According to DFT-r2SCAN, Mn23C6 in No. 225 has a D(EF) of 0.38 per eV per atom.
At the DFT-r2SCAN level, W4Ir5Ga in No. 123 shows a D(EF) of 0.35 per eV per atom.
At the DFT-r2SCAN level, ThFe4P2 in No. 58 shows a D(EF) of 0.48 per eV per atom.
At the DFT-r2SCAN level, YScPtZn in F-43m shows a D(EF) of 0.49 per eV per atom.
According to r2SCAN+U, paramontroseite vanadium(IV) oxide has a D(EF) of 0.073 per eV per atom.
At the r2SCAN+rVV10 level, Y8Si3AsTe3 in No. 166 shows a D(EF) of 0.27 per eV per atom.
At the DFT-r2SCAN level, Th2Ge in No. 140 shows a D(EF) of 0.60 per eV per atom.
According to r2SCAN+rVV10, BiIn4SnSe8 in No. 160 has a D(EF) of 0.18 per eV per atom.
At the DFT-r2SCAN level, YbCuGa3 in No. 12 shows a D(EF) of 0.49 per eV per atom.
According to DFT-r2SCAN, VRu2Be in No. 123 has a D(EF) of 0.49 per eV per atom.
At the r2SCAN+U level, Ba2BiMnO6 in No. 225 shows a D(EF) of 0.085 per eV per atom.
According to DFT-r2SCAN, Ba2MgZn3 in Cmcm has a D(EF) of 0.52 per eV per atom.
According to DFT-r2SCAN, FeTi6N4 in Cmcm has a D(EF) of 0.44 per eV per atom.
At the DFT-r2SCAN level, Mg2AuIn2 in I4/mmm shows a D(EF) of 0.35 per eV per atom.
At the DFT-r2SCAN level, Sc3Rh2In4 in P-6 shows a D(EF) of 0.45 per eV per atom.
According to DFT-r2SCAN, YRh4Ge2 in No. 62 has a D(EF) of 0.37 per eV per atom.
According to DFT-r2SCAN, Fe3Ni in No. 123 has a D(EF) of 0.78 per eV per atom.
According to DFT-r2SCAN, Sr2Au2Zn in No. 12 has a D(EF) of 0.46 per eV per atom.
At the DFT-r2SCAN level, HfCuGa2 in No. 63 shows a D(EF) of 0.43 per eV per atom.
According to DFT-r2SCAN, BaIn4Ga3 in No. 123 has a D(EF) of 0.25 per eV per atom.
According to DFT-r2SCAN, V4GaAlN2 in No. 187 has a D(EF) of 0.56 per eV per atom.
According to DFT-r2SCAN, Zn2Ga5 in C2/c has a D(EF) of 0.31 per eV per atom.
According to DFT-r2SCAN, SrPd2PtAs in No. 129 has a D(EF) of 0.49 per eV per atom.
According to DFT-r2SCAN, YAu4Zn6 in No. 187 has a D(EF) of 0.37 per eV per atom.